Calculated properties

ordered LaGa0.5Al2.5 [Amm2, orthorhombic], Pb on the Ga site (Pb_Ga), 1 in 4
functional: DFT (LDA)
density of states within about 0.4 eV of the Fermi level: 0.310 states/eV per atom

Hf5NbN6 [P-6m2, hexagonal]
functional: DFT (r2SCAN)
density of states within about 0.4 eV of the Fermi level: 0.252 states/eV per atom

MoAl5 [P6322, hexagonal], Au on the Mo site (Au_Mo), 1 in 8
functional: hybrid DFT (HSE06)
density of states within about 0.4 eV of the Fermi level: 0.185 states/eV per atom

In6GaBi [P4/mmm, tetragonal], Sn on the In site (Sn_In) (next to 4 Ga and 8 In), 1 in 24
functional: DFT (r2SCAN)
density of states within about 0.4 eV of the Fermi level: 0.448 states/eV per atom

CoCuAl2 [Fm-3m, cubic], Zn on the Cu site (Zn_Cu), 1 in 8
functional: hybrid DFT (HSE06)
density of states within about 0.4 eV of the Fermi level: 0.378 states/eV per atom

Ti2Nb4N3 [Cm], Hf substituting for Nb (site 3 of 3), 1 in 12
functional: DFT-PBEsol
density of states within about 0.4 eV of the Fermi level: 0.455 states/eV per atom

BaCo2P4 [I4/mmm, tetragonal], Cu on the Co site (Cu_Co), 1 in 8
functional: DFT (r2SCAN)
density of states within about 0.4 eV of the Fermi level: 0.547 states/eV per atom

W3Si5C8 [Cm, monoclinic]
functional: optPBE-vdW
density of states within about 0.4 eV of the Fermi level: 0.219 states/eV per atom

RuPt2Al4 [C2/m, monoclinic]
functional: DFT (r2SCAN)
density of states within about 0.4 eV of the Fermi level: 0.273 states/eV per atom

AgCu4AuSn2 [Amm2, orthorhombic]
functional: DFT-PBEsol
density of states within about 0.4 eV of the Fermi level: 0.266 states/eV per atom

CoPd2Al3 [P4/mmm, tetragonal]
functional: DFT-PBEsol
density of states within about 0.4 eV of the Fermi level: 0.415 states/eV per atom
spin polarisation near the Fermi level: 7.47 %
largest spin moment on one atom: 0.456 μB

WAlO4 [Cmmm]
functional: rev-vdW-DF2
density of states within about 0.4 eV of the Fermi level: 0.205 states/eV per atom

Ti3Rh2NiGaAl2 [Amm2], neutral Rh vacancy, 27-atom cell
functional: hybrid DFT (HSE06)
density of states within about 0.4 eV of the Fermi level: 0.344 states/eV per atom

Mg14YSn [Amm2, orthorhombic], Ag on the Mg site (Ag_Mg) (site 4 of 7), 1 in 42
functional: HSE03
density of states within about 0.4 eV of the Fermi level: 0.413 states/eV per atom

CaCo5Zn7 [C2, monoclinic]
functional: DFT (LDA)
density of states within about 0.4 eV of the Fermi level: 0.769 states/eV per atom
spin polarisation near the Fermi level: -46.86 %
largest spin moment on one atom: 1.457 μB

tin ditelluride [P-3m1, trigonal], neutral Te on the Sn site (Te_Sn), 27-atom cell
functional: MS2
density of states within about 0.4 eV of the Fermi level: 0.521 states/eV per atom

Hf3Zr2CN4 [R3m, rhombohedral], neutral vacancy on the Hf sublattice (V_Hf) (site 3 of 3), 30-atom cell
functional: DFT-PBEsol
density of states within about 0.4 eV of the Fermi level: 0.222 states/eV per atom

Y2PtSi3 [P6/mmm], Hf substituting for Y (next to 12 Si), 1 in 8
functional: optB88-vdW
density of states within about 0.4 eV of the Fermi level: 0.318 states/eV per atom

D019 Mn3Ga [P63/mmc]
functional: r²SCAN+rVV10
remark: not the ground state
density of states within about 0.4 eV of the Fermi level: 0.745 states/eV per atom
spin polarisation near the Fermi level: -50.48 %
largest spin moment on one atom: 3.613 μB
experiment: ordered moment = 2.4 μB (D0_19, for Mn)

LaY5Bi6 [C2/m]
functional: DFT (r2SCAN)
density of states within about 0.4 eV of the Fermi level: 0.119 states/eV per atom

Ba2Au6ZnGa [R-3m]
functional: DFT-PBEsol
density of states within about 0.4 eV of the Fermi level: 0.406 states/eV per atom

TiSiNbGe3 [C2, monoclinic], neutral Si on the Nb site (Si_Nb), 36-atom cell
functional: rev-vdW-DF2
density of states within about 0.4 eV of the Fermi level: 0.386 states/eV per atom

Zr2Sn [Pnma, orthorhombic], neutral Sn on the Zr site (Sn_Zr) (site 2 of 2), 24-atom cell
functional: DFT (r2SCAN)
density of states within about 0.4 eV of the Fermi level: 0.714 states/eV per atom

BaSr2Al2SnO9 [P-3m1, trigonal]
functional: DFT-PBEsol
density of states within about 0.4 eV of the Fermi level: 0.644 states/eV per atom
energy of mixing from Sr3Al2SnO9 and Ba3Al2SnO9 in the P-3m1 structure: 6.737 meV/atom

MgFeCr4O8 [Imm2], neutral Cr vacancy (site 2 of 2), 28-atom cell
functional: hybrid DFT (HSE06)
density of states within about 0.4 eV of the Fermi level: 0.030 states/eV per atom
spin polarisation near the Fermi level: 91.48 %
net spin moment of the cell: 12 μB
largest spin moment on one atom: 3.972 μB

RhGa4Al [I4/mcm], Fe substituting for Al, 12.5% Fe
functional: DFT (r2SCAN)
density of states within about 0.4 eV of the Fermi level: 0.342 states/eV per atom
spin polarisation near the Fermi level: 1.77 %
net spin moment of the cell: 2.633 μB
largest spin moment on one atom: 3.049 μB

TiTaNb6 [Amm2, orthorhombic], neutral H interstitial defect (H_i), 32-atom cell
functional: r²SCAN+SOC
density of states within about 0.4 eV of the Fermi level: 1.303 states/eV per atom

SrPd2ZnGa [I-4m2, tetragonal], neutral vacancy on the Zn sublattice (V_Zn), 25-atom cell
functional: OFR2
density of states within about 0.4 eV of the Fermi level: 0.443 states/eV per atom

Pt7ZnCu [P312, trigonal]
functional: MS2
density of states within about 0.4 eV of the Fermi level: 0.837 states/eV per atom

Hf6FeNi [C2/m], neutral Fe vacancy, 32-atom cell
functional: hybrid DFT (HSE06)
density of states within about 0.4 eV of the Fermi level: 0.831 states/eV per atom

T′-La2CuO4 [I4/mmm]
functional: DFT-PBEsol
density of states within about 0.4 eV of the Fermi level: 0.266 states/eV per atom

Y8CP3S4 [R-3m, rhombohedral], Cl on the S site (Cl_S) (site 1 of 2), 1 in 8
functional: DFT (r2SCAN)
density of states within about 0.4 eV of the Fermi level: 0.293 states/eV per atom